Computed values

Calculations on GaRhNi in P-3m1 with r2SCAN meta-GGA yield an energy of the cheapest swap of two unlike atoms of -0.11 eV.
Calculations on C15b Ni5Hf with r2SCAN meta-GGA yield an energy of the cheapest swap of two unlike atoms of 2.01 eV.
Calculations on D022 Pd3V with r2SCAN meta-GGA yield an energy of the cheapest swap of two unlike atoms of 0.51 eV.
Calculations on CaLaGa in P63/mmc with r2SCAN meta-GGA yield an energy of the cheapest swap of two unlike atoms of 0.62 eV.
Calculations on Ni6TaZr in Pmma (elements: metals) with r2SCAN meta-GGA yield an energy of the cheapest swap of two unlike atoms of -0.01 eV.
With r2SCAN meta-GGA, we obtain for FeB-type CuLa (remark: another defect is cheaper) an energy of the cheapest swap of two unlike atoms of 2.98 eV.
Calculations on NaCl-type gallium monotelluride with r2SCAN+rVV10 yield an energy of the cheapest swap of two unlike atoms of 1.45 eV.
With r2SCAN meta-GGA, we obtain for Cu5Pd5La2 in Pmmm an energy of the cheapest swap of two unlike atoms of 0.02 eV.
With r2SCAN meta-GGA, we obtain for BaTe3 in P-421m an energy of the cheapest swap of two unlike atoms of 2.24 eV.
Calculations on ordered Ga0.5Al0.5Sb in P-4m2 (elements: metals) with r2SCAN meta-GGA yield an energy of the cheapest swap of two unlike atoms of -0.01 eV.
With r2SCAN meta-GGA, we obtain for Cu2BeGeS4 in I-4 (elements: metals) an energy of the cheapest swap of two unlike atoms of 0.55 eV.
Calculations on ScAsTe in P4/nmm (elements: metals) with r2SCAN+rVV10 yield an energy of the cheapest swap of two unlike atoms of 1.09 eV.
With r2SCAN meta-GGA, we obtain for Fe5GeB2 in I4/mcm an energy of the cheapest swap of two unlike atoms of 1.85 eV.
Calculations on MnCo3Ge2 in P-3m1 (elements: metals) with r2SCAN meta-GGA yield an energy of the cheapest swap of two unlike atoms of 0.99 eV.
Calculations on beta-iron(III) molybdate with r2SCAN+U yield an energy of the cheapest swap of two unlike atoms of 3.25 eV.
With r2SCAN+rVV10, we obtain for Cu2CdSiTeS3 in Cm an energy of the cheapest swap of two unlike atoms of 0.39 eV.
Calculations on Cs2GeO2 in P-1 with r2SCAN+rVV10 (remark: another defect is cheaper) yield an energy of the cheapest swap of two unlike atoms of 1.63 eV.
With r2SCAN+rVV10, we obtain for Bi2PbK2 in C2/m an energy of the cheapest swap of two unlike atoms of 0.18 eV.
Calculations on α-titanium aluminium carbide 312 with r2SCAN meta-GGA yield an energy of the cheapest swap of two unlike atoms of 3.17 eV.
With r2SCAN meta-GGA, we obtain for Nd3CuGe2 in Pnma an energy of the cheapest swap of two unlike atoms of 1.27 eV.
With r2SCAN+rVV10, we obtain for HfAgRbTe3 in P2_1/m (remark: another defect is cheaper) an energy of the cheapest swap of two unlike atoms of 1.68 eV.
With HSE06 hybrid DFT, we obtain for inverse spinel dizinc stannate in Imma an energy of the cheapest swap of two unlike atoms of 0.49 eV.
With r2SCAN meta-GGA, we obtain for AlPt2 in Pnma an energy of the cheapest swap of two unlike atoms of 1.70 eV.
Calculations on FeZr3N in Cmcm with r2SCAN meta-GGA yield an energy of the cheapest swap of two unlike atoms of 3.05 eV.